Computed values

With LAK on r²SCAN geometries, we obtain for an O atom (bonded to 1 Ga and 3 Zn at 1.84 to 2.03 Å) in a-InGaZnO4 (low density, 5.24 g/cc) (defect-free quenched configuration #5) (remark: such values missed their lab check; a learned potential made the glass) a nuclear quadrupole coupling constant C_Q of ¹⁷O of 2.25 MHz.

Calculations on an O atom (bonded to 2 Ga and 1 Zn; 2.89 Å from the defect) at an O vacancy (charge 0; the missing O was bonded to 2 Ga and 1 Zn; nearest metals Ga at 1.5 Å, Ga at 1.7 Å, Zn at 2.2 Å, Ga at 3.2 Å and Ga at 3.3 Å) in amorphous Ga-Zn-O with Ga:Zn = 2:1 with DFT (r2SCAN) (remark: such values missed their lab check; a learned potential made the glass) yield a nuclear quadrupole coupling constant C_Q of ¹⁷O of 5.40 MHz and an EFG asymmetry parameter η of 0.29.

With LAK on r²SCAN geometries, we obtain for an O atom (bonded to 1 In, 1 Ga and 1 Zn; 3.71 Å from the defect) at interstitial H (charge +1; as a hydroxyl; nearest metals Zn at 2.5 Å, In at 2.7 Å, Ga at 2.8 Å, Ga at 3.0 Å and In at 3.1 Å) in amorphous indium gallium zinc oxide with an atomic ratio of In:Ga:Zn = 3:1:2 (remark: such values missed their lab check; a learned potential made the glass; the structure isn't a minimum in HSE06) a nuclear quadrupole coupling constant C_Q of ¹⁷O of 5.09 MHz.